DFT results

| formula | space group | system | method | result |
|---|---|---|---|---|
| monoclinic NiV23Sc4Ge24(010) | C2, #5 | - | r2SCAN | surface energy per unit area 1.66 J/m^2 |
| orthorhombic CuY2Si | Amm2, #38 | - | LDA | shear modulus 46 GPa; elastic modulus (E) 117 GPa |
| monoclinic Gd5Te7 | C2/m, #12 | - | r2SCAN | ρ_calc 7.01 g/cc; energy relative to the most stable decomposition products 19 meV/atom; atomisation energy per atom 4.63 eV/atom; Fermi-level density of states 0.20 per eV per atom |
| tetragonal Ga2RuNi | P4/mmm, #123 | species: H2S | r2SCAN | exothermicity of the H2S uptake reaction 0.81 eV per molecule; gravimetric H2S uptake in the first step 2.3 % |